Within PBEsol (partly with r2SCAN force constants) + T-matrix and Boltzmann transport, a Zn atom occupying a Si lattice site (Zn$_{\mathrm{Si}}$) in 3C-silicon carbide (neutral, 2 unpaired electrons, 1e20 defects/cm³) (remark: the same calculation in r2SCAN missed its lab check; leaves out scattering by the defect's spin or reorientation; may not be converged in the phonon mesh; rough, as its spin state depends on the k-points) is found to have a lattice thermal conductivity at 200 K of 250 W/(m K), a lattice thermal conductivity at 400 K of 142 W/(m K) and a lattice thermal conductivity at 600 K of 103 W/(m K).